Computed values

r2SCAN+rVV10 predicts that monoclinic Tl₅At₂Br₃ (C2/m) has an atomic volume of 39 Å3/atom. r2SCAN predicts that rhombohedral Au₂Nb₃Ti₃ (R32) has an atomic volume of 17 Å3/atom. r2SCAN+U gives monoclinic Al₄Fe₂Zn₃O₁₂ (C2/m) an atomic volume of 10 Å3/atom. r2SCAN+rVV10 gives cubic RhTl₂Br₆ (Fm3̄m) an atomic volume of 28 Å3/atom.